Calculated properties

- 2H-AlN, Hf_Al–Li_Al, charge 0, spin 1/2, about C1 symmetry, nucleus: Al with 4 N at 1.87 to 1.89 Å, 1.89 Å from the atom with the most spin, the lower in isotropic coupling's size of 2 such: HSE (remark: the isotropic part lacks core polarization) principal ²⁷Al hyperfine value (smallest in size) -25.3 MHz, principal ²⁷Al hyperfine value (middle in size) -28.4 MHz, principal ²⁷Al hyperfine value (largest in size) -29.2 MHz
- gas-phase proton-transfer reaction ReCl5 + HI → ReCl4I + HCl: r2SCAN-D4//ωB97X-D3(BJ) (remark: the same calculation in ωB97M-V missed its lab check on transition metals' reaction enthalpies; strong spin-orbit coupling is left out) reaction enthalpy at 298 K -12.4 kJ/mol
- ordered Hf0.5Zr0.5O2 [#7], C_O, on the O site with 2 Hf + 2 Zr neighbours at a mean 2.19 Å, net spin 0 μB at charge +2 and 1 μB at charge +1, in a metastable form at charge +1: HSE (remark: it has rearranged away from the named sites; one charge is never the lowest (negative U); from an extrapolated curve; such barriers missed their lab check, and real ones can be far lower) classical capture barrier from the configuration-coordinate curves (electron capture at charge +2) 0.02 eV
- Ga substituting for As near the pseudomorphic Al0.25Ga0.75As/GaAs(001) interface, 0.9 Å into the GaAs from interface 1, at a site bonded to 4 Ga: HSE (remark: one site in one model) net spin moment (charge state -2) 0.00 μB, length of the Ga atom's shortest bond, to Ga (charge state -2) 2.370 Å, intrinsic atomic orbital (IAO) charge of the Ga atom (charge state -2) -0.39 e
- a-InGaZnO4 surface at a coverage of 6.9 OH/nm², band of the symmetric C-H stretch of CH3 bonded to Al (one mode per cell) at the reacting site before the step O-AlMe(OiPr)* + H2O → O-Al(OH)(OiPr)* + CH4 (earlier: AlMe2(OiPr) monomer binds at O-H and loses Me as CH4), 1.2 nm² cell: rev-vdW-DF2 (remark: such values missed their lab check in r2SCAN+rVV10; one small patch, and a learned potential made the glass) harmonic wavenumber 2927 cm-1
- 1T-HfS2 [P-3m1], interstitial Ru: HSE (remark: a lower state may be missing; less sure for a partly filled d or f shell; a charge may not be stable; this method missed its lab check) transition level above valence band (0/-1) 1.76 eV, transition level below conduction band (0/-1) 0.10 eV
- Al1 C1 Ti2 [#194], V_C–Cl complex, Cl next to 6 Ti: r²SCAN (remark: rough, from a coarse k-mesh) relaxation volume 5.1 Å³
- lattice diffusion of Cl in fcc Ag: RPBE (remark: the same calculation in r2SCAN missed its lab check) activation energy including any defect formation 0.91 eV
- amorphous ternary oxide containing gallium and zinc in a mole ratio of 5 to 1, O atom (bonded to 3 Ga; 3.44 Å from the defect) at an O vacancy (charge +2; the missing O was bonded to 3 Ga and 1 Zn; nearest metals Ga at 1.9 Å, Ga at 2.3 Å, Zn at 2.5 Å, Ga at 2.8 Å and Ga at 3.0 Å): HSE06 on r2SCAN geometries (remark: such values missed their lab check; a learned potential made the glass; includes a lasting rearrangement of the glass) quadrupole coupling C_Q of ¹⁷O 6.56 MHz
- rhombohedral Bi2Se3 [R-3m], H on Se's site, on the 6c site with 3 Bi neighbours at a mean 2.85 Å: HSE (remark: this method missed its lab check) highest stable charge 1 e, lowest stable charge 0.00 e
- exchange reaction MoBr4(g) + SiH2I2(g) → MoBr3I(g) + SiH2BrI(g): transition-state theory with Eckart tunneling on PW6B95-D3(BJ)//ωB97X-D3(BJ) (remark: not checked against measurements) log10 of the rate constant in cm³ molecule⁻¹ s⁻¹ (100 °C, high-pressure limit) -23.2, log10 of the rate constant in cm³ molecule⁻¹ s⁻¹ (200 °C, high-pressure limit) -21.5, log10 of the rate constant in cm³ molecule⁻¹ s⁻¹ (300 °C, high-pressure limit) -20.3, log10 of the rate constant in cm³ molecule⁻¹ s⁻¹ (400 °C, high-pressure limit) -19.5
- sapphire (Al2O3), Ca_Al–V_O, in its lowest form at each charge: r²SCAN (remark: not checked against measurements) lowest principal value of the elastic dipole (positive if it expands the crystal) (charge -1, Fermi level at the valence band top) 4.9 eV, middle principal value of the elastic dipole (positive if it expands the crystal) (charge -1, Fermi level at the valence band top) 20.3 eV, highest principal value of the elastic dipole (positive if it expands the crystal) (charge -1, Fermi level at the valence band top) 21.2 eV
- 1 ML Si/Ge(001)-2×1, otherwise H-covered, loss peak (mostly the Si-H stretch of SiH2 bonded to two Ge; the lower in wavenumber of 2 such) in the infrared difference spectrum (after less before, reacting groups only, field normal to the surface, 20 cm-1 line width) of the step Cl* + H* → HCl(g) (with both atoms from the first of two neighbouring top atoms that aren't dimerised (SiH-Cl and SiH-H); each site atom also has an outer H), 2.6 nm² cell: r2SCAN+rVV10 (remark: not checked against measurements; the product may have lower forms) infrared intensity lost (per cell, as that of one line of the same height) 1.1 km/mol
- clean 4H-SiC(11-20) after uptake of 0.9 HCl/nm², removal of one surface atom as SiCl(g), 1.07 nm² cell: rev-vdW-DF2//r2SCAN+rVV10 (remark: not checked against measurements; an upper bound) removal energy (at the easiest site found, with any ligands taken from the surface) 8.23 eV
- N2H4 adsorbed on a (111) rhodium surface already carrying 1.9 ethylcyclopentadienyl ligands per square nanometer, 1.57 nm² cell: RPBE//rev-vdW-DF2 (remark: the same calculation in rev-vdW-DF2 missed its lab check on clean surfaces) adsorption energy (negative if bound) -0.60 eV
- Zn-doped wurtzite BeO with Zn on 4.17% of cation sites, stress-free, one quasi-random Be46Zn2O48 cell, uniform polarization reversal through the layered hexagonal structure: r²SCAN spontaneous polarization (half the charge switched along c) 121.9 μC/cm²
- extra O atom at an interstitial site near the amorphous SiO2/amorphous InGaZnO4 interface, 1.2 Å into the amorphous InGaZnO4 from interface 1, bonded to 1 In + 1 O at charge +2, bonded to 2 Ga + 1 In at charge -2, Fermi level at the VBM of amorphous InGaZnO4, against O2 molecules: HISS (remark: one site in one model; the defect moves or rebonds away from this site; not checked against measurements) formation energy (charge 0) 1.19 eV
- a-Si3N4 with F and NH after structural rearrangement, one impact of a neutral 5 eV H atom, incident along the normal, on a line that passes 1.77 Å from H 0.7 Å above the top and 1.30 Å from N at the top, slab at 0 K, depths below the host's highest atom, negative above it: r2SCAN molecular dynamics (remark: one trajectory, not a mean; a learned potential made the glass) depth of the projectile (at 0.3 fs) -2.86 Å, depth of the projectile (at 2.3 fs) -2.23 Å, depth of the projectile (at 4.4 fs) -1.60 Å, depth of the projectile (at 6.4 fs) -0.97 Å, depth of the projectile (at 8.7 fs) -0.35 Å, depth of the projectile (at 11.4 fs) 0.24 Å
- gas-phase ion-pair formation e⁻ + B(CH2Ph)Cl2 → BCl2⁻ + CH2Ph⁺ + e⁻: CCSD(T)//ωB97X-D3(BJ) (remark: not checked against measurements) thermochemical threshold energy at 0 K 9.75 eV
- amorphous ternary oxide containing gallium and zinc in a mole ratio of 1 to 1, Zn atom (neighbours O at 1.91, 2.07, 2.21 and 2.24 Å; H at 1.68 Å; nearest metal Zn at 2.64 Å; 1.68 Å from the defect) at interstitial H (charge -1; as H on metal; nearest metals Zn at 1.7 Å, Zn at 1.7 Å, Ga at 2.6 Å, Ga at 3.0 Å and Zn at 3.4 Å): LAK ΔSCF on r2SCAN geometries (remark: not checked against measurements; a learned potential made the glass; the structure isn't a minimum in HSE06; usually not the lowest form at this charge; without the cell's charged background, about 0.2 eV higher per unit of positive charge) core-level Zn 2p binding-energy shift (relative to its element's mean in the defect-free film) 0.21 eV
- ZrO2:Pr (18.8 cat%) in the monoclinic P21/c phase with compensating V_O on 4.69% of sites, stress-free, one quasi-random Zr26Pr6O61 cell: r2SCAN+rVV10 mean Born effective charge of Pr 4.17 e, mean Born effective charge of Zr 5.18 e, mean Born effective charge of O -2.62 e
- CH3OH* dissociation into CH3* and OH* on Mo(110) with 1.8 preadsorbed CH2CHCHCH2 per nm², 1.12 nm² cell: optB88-vdW//rev-vdW-DF2 (remark: the same calculation in rev-vdW-DF2 missed its lab check on clean surfaces' barriers; the layer has a lower arrangement that the search missed) activation barrier from the adsorbed reactant 0.94 eV, reverse activation barrier from the separately adsorbed products 2.80 eV, energy of the transition state less that on the clean surface, both relative to the gas 0.03 eV
- Al(CH3)3···Br pre-reaction complex for gas-phase abstraction leading to Al(CH2)(CH3)2 + HBr, doublet: ωB97X-D3(BJ) C-H distance (bond that the reaction breaks) 1.09 Å, C-H Mayer bond order (bond that the reaction breaks) 0.95, Br-H distance (bond that the reaction forms) 3.42 Å, Br-H Mayer bond order (bond that the reaction forms) 0.00
- SiH3CH3* → CH3* + SiH3* on the (100) face of CoSi, Co/Si-terminated, with 2.6 acac nm⁻² preadsorbed, 1.56 nm² cell, acac: acetylacetonate: harmonic transition-state theory on RPBE//rev-vdW-DF2 (remark: no saddle, and the path may rise further) log10 of the backward rate constant in s⁻¹ (300 °C, per site at unit coverages) 11.1, log10 of the reaction probability per collision from the gas (300 °C, if the layer doesn't block it) -19.1